First-principles data

r2SCAN+rVV10 run on amorphous SiO2 with 4.1 × 10¹⁴ F atoms/cm², etch step (*O)SiF3 + *Si-F → *O-*Si + SiF4(g) (SiF4 leaving, with a neighbour's F; once the site has reacted with 2 HF), initial d(Si-F) = 1.56, 1.57, 1.57 Å and d(Si-O) = 1.60 Å at the reacting Si, 1.60 Å bond broken, cell area 1.45 nm² (remark: one edge is a state of the slab's back; one patch of a glass that a learned potential made; one site of one small amorphous model; the surface is metastable, as it has a lower form) finished: lowest unoccupied energy level of the slab relative to vacuum after the reaction step and removal of any gaseous product = -2.38 eV